TASK run on MgY2F8 [C2/m], (001)-oriented surface, thickness t = 4.3 Å (remark: doubtful: the result may have an error that comes from the set-up or the analysis) finished: calculated smallest valence-to-conduction band gap at the same k-point = 9.879 eV
HISS run on A15 Mo3Sn [Pm-3n], gallium incorporated on the molybdenum sublattice (GaMo), site fraction 1/24 finished: DOS within ~0.4 eV of E_F = 0.422 states/eV per atom
WC run on lead metastannate [C2/m], (100)-oriented surface, thickness t = 12.6 Å finished: CBM depth below vacuum = 4.24 eV
r²SCAN+SOC run on BaPt2As2 [I4/mmm], neutral H interstitial, 25-atom cell finished: DOS within ~0.4 eV of E_F = 0.404 states/eV per atom
MS0 run on Sc2TiMnSi2 [P-4m2] (remark: doubtful) finished: magnetic moment = 0.16 Bohr magnetons per atom
hybrid DFT (HSE06) run on Ba3In2P4 [C2/m] finished: formation energy = -0.89 eV/atom
rev-vdW-DF2 run on aluminium telluride [Cc], (010)-oriented surface, thickness t = 12.7 Å (remark: doubtful: it includes the strain energy of another functional's geometry) finished: E_surf = 0.43 J/m^2
HLE17 run on Mg7NiO8 [P4/mmm] finished: maximum spin magnetic moment on a single atom = 1.595 μB